DFT results

Calculations on the (11-20) surface of CuPt-ordered Ga2PAs (space group R3m) (4.0 Å film) with RPBE yield an IP of 5.20 eV.
Calculations on the (11-20) surface plane of AsCd2Cl (space group R3m) (8.8 Å thick film) with hybrid DFT (HSE06) yield an IP of 5.57 eV.
Calculations on the (11-20) surface of SrZrO2 (space group R3m) (5.4 Å film) with DFT (r2SCAN) yield an IP of 2.70 eV.
With DFT (PBEsol), we obtain for the (110) surface of γ-CuI (space group F-43m) (10.6 Å film) an IP of 4.67 eV. When CuI (F-43m) is measured, the ionisation energy is 6 eV (photoemission threshold).
With DFT (PBEsol), we obtain for a sheet of Sb3GaS4Te2 (remark: doubtful) an IP of 5.00 eV.
With DFT (PBE), we obtain for the (0 1 0) surface plane of C2CaMgN4 (space group C2/m) (3.4 Å thick film) an IP of 5.68 eV.
With DFT (PBE), we obtain for the (0 0 1) surface plane of Al4GeO8 (space group C2/m) (15.2 Å thick film) an IP of 6.58 eV.
Calculations on the (10-10) surface plane of wurtzite ClCu (space group P63mc) (9.9 Å thick film) with DFT (r2SCAN) (remark: doubtful: the cells may differ in a second way, such as a distortion that only some of them made, so their differences needn't come from the stated change) yield an IP of 5.56 eV.
Calculations on the (11-20) surface plane of BiNaS2 (space group R-3m) (8.0 Å thick film) with DFT (PBEsol) yield an IP of 4.77 eV.
With DFT-LDA, we obtain for the (1 0 0) surface plane of ordered Sn0.25Si0.75 (space group Pmma) (6.0 Å layer with hydrogen surface passivation) an IP of 4.62 eV.
With PBE+D3, we obtain for the (0 1 0) surface plane of AlGaInSb3 (space group Cm) (6.6 Å thick film) an IP of 4.55 eV.
Calculations on the (11-20) surface plane of wurtzite GaP (space group P63mc) (5.8 Å thick film) with revPBE yield an IP of 5.62 eV. When GaP (F-43m) is measured, the ionisation energy is 6.01 eV.
With RPBE, we obtain for the (110) surface of BSb (space group F-43m) (3.7 Å film) an IP of 4.71 eV.
Calculations on the (1 1 0) surface plane of HfO4Si (space group I41/amd) (7.0 Å thick film) with DFT-LDA yield an IP of 8.09 eV.
Calculations on the (11-20) surface plane of ferroelectric LiNbO3 (7.8 Å thick film) with DFT (PBE) yield an IP of 7.19 eV.
Calculations on a sheet of H2CdO2 (space group P-3m1) (2 layers) with DFT (r2SCAN) yield an IP of 4.57 eV.
Calculations on the (0 1 0) surface plane of Li2NbO6Ta (space group Amm2) (9.8 Å thick film) with DFT (PBE) yield an IP of 7.65 eV.
Calculations on the (11-20) surface plane of AgCrS2 (space group R3m) (6.9 Å thick film) with DFT (PBEsol) yield an IP of 4.81 eV.
Calculations on a two-dimensional crystal of InSbSeTe2 (space group R3m) (N = 2 layers) with DFT-LDA (remark: doubtful) yield an IP of 4.61 eV.
With r2SCAN+D4, we obtain for the (0 1 0) surface plane of ordered Mg0.4Zn0.6Te (space group R3m) (6.6 Å thick film) an IP of 5.72 eV.
With DFT (PBEsol), we obtain for the (1 0 0) surface plane of ordered Ba0.5Sr0.5O2 (space group Pmn21) (10.1 Å thick film) an IP of 3.39 eV.
Calculations on a thin (10-10)-oriented layer of CdO (roughly 12 Å in thickness, outermost Cd sites occupied by Mg) with DFT (r2SCAN) yield an IP of 5.31 eV.
Calculations on the (11-20) surface plane of BrCa2N (space group R-3m) (7.3 Å thick film) with DFT (PBEsol) yield an IP of 3.12 eV.
With DFT-LDA, we obtain for a thin (110)-oriented layer of GaSb (roughly 9 Å in thickness, outermost Sb sites occupied by Bi) an IP of 4.31 eV.